DFT results

We ran rev-vdW-DF2 on rhombohedral NaAgCl6 (sodium silver chloride) (R-3) and found that its calculated bandgap energy is 0.37 eV.

When orthorhombic In2SnTeO8 (Cmmm) is calculated with PBEsol, the calculated bandgap energy is 0.56 eV.

We ran HSE06 on rhombohedral intermetallic SrIrCuZn (R3m) (ε_[1-100] = -0.5%, uniaxial) and found that its calculated bandgap energy is 0.00 eV.

We ran HSE06 on rhombohedral CsNO3 (R3m) and found that its calculated bandgap energy is 5.27 eV.

When monoclinic ZnHfS2O (Cc) is calculated with RS-DDH, the calculated bandgap energy is 2.28 eV.

We ran PBEsol on tetragonal Sc4TiC4 (scandium titanium carbide) (I4/m) and found that its calculated bandgap energy is 0.00 eV.

We ran rVV10 on rhombohedral intermetallic Ag5Sn (R32) and found that its calculated bandgap energy is 0.00 eV.

We ran HSE06 on cubic SrF2 (Fm-3m) (started as fluorite) and found that its calculated bandgap energy is 9.02 eV.

When triclinic ordered BaSrTiSe2.5S1.5 (P1) is calculated with HSE06, the calculated bandgap energy is 2.93 eV.

When tetragonal ordered Mg0.2Cd0.8O (I-4) is calculated with HSE06, the calculated bandgap energy is 1.63 eV.

We ran LDA on cubic intermetallic ScHfRh2 (Fm-3m) and found that its calculated bandgap energy is 0.00 eV.

When orthorhombic Sr3AsP (Pmmn) is calculated with r2SCANh+SOC, the calculated bandgap energy is 1.73 eV.

When tetragonal intermetallic SrYSn4 (I-4m2) is calculated with r2SCAN, the calculated bandgap energy is 0.00 eV.

When orthorhombic BaCa2O3 (barium calcium oxide) (Immm) is calculated with MS1, the calculated bandgap energy is 3.16 eV.

When tetragonal K2N3Br (P4/mbm) is calculated with LDA, the calculated bandgap energy is 3.55 eV.

We ran optB88-vdW on orthorhombic CdPtSn2O6 (cadmium platinum tin oxide) (Cmmm) (under 3 GPa pressure) and found that its calculated bandgap energy is 0.00 eV.

We ran PBEsol on tetragonal CaAuZn2Si (calcium gold zinc silicide) (I4mm) ([100] axis strained by -3.6%, remaining dimensions unchanged) and found that its calculated bandgap energy is 0.00 eV.

When tetragonal CsNaHgS2 (cesium sodium mercury sulfide) (I-4m2) is calculated with mBJ, the calculated bandgap energy is 1.86 eV.

We ran LDA on triclinic Na2YLiI5Br (P1) and found that its calculated bandgap energy is 3.22 eV.

We ran ωB97X on Pb4SSe2Te (P4/mmm) (+0.5% biaxial strain in the (001) plane) and found that its calculated bandgap energy is 4.28 eV.

When trigonal Cd5MgSe3Te3 (P3m1) is calculated with HSE06, the calculated bandgap energy is 1.14 eV.

When RbH2I (Pmmn) (on the lattice of CsH2I) is calculated with LDA, the calculated bandgap energy is 3.91 eV.

We ran HSE06 on TiIn (P4/mmm) and found that its calculated bandgap energy is 0.00 eV.

We ran HSE06 on orthorhombic Mn2GeSe4 (Cmmm) (remark: not the ground state; doubtful) and found that its calculated bandgap energy is 0.37 eV.

When B4P2AsSb (Pmm2) (at 15 GPa) is calculated with DD-r2SCANH, the calculated bandgap energy is 1.23 eV.

When Zn4S3Te (Amm2) is calculated with HISS, the calculated bandgap energy is 2.11 eV.

We ran mTASK on monoclinic ordered HgAl0.5Ga1.5Se2 (Cm) (remark: doubtful: the cells may differ in a second way, such as a distortion that only some of them made, so their differences needn't come from the stated change) and found that its calculated bandgap energy is 2.53 eV.

When monoclinic NaLaSeS (C2/m) is calculated with HSE06, the calculated bandgap energy is 3.04 eV.

We ran PBEsol+DMFT on tetragonal intermetallic Y3PdGa2 (P4/mmm) and found that its calculated bandgap energy is 0.00 eV.

When tetragonal intermetallic Hf3RuIn2 (P4/mmm) is calculated with vdW-DF2, the calculated bandgap energy is 0.00 eV.

When orthorhombic VNbSiGe (Pmm2) (constrained to the TiNbSiGe lattice) is calculated with LDA, the calculated bandgap energy is 0.00 eV.

We ran r2SCAN+D3(BJ) on beta1-Cu3Al (Fm-3m) (ε_[111] = -1.5%, uniaxial) and found that its calculated bandgap energy is 0.00 eV.